Computed values

WC run on Ta2CN (P4/nmm) finished: near-Fermi-level density of states (DOS, window half-width ≈ 0.2 eV) = 0.344 states/eV per atom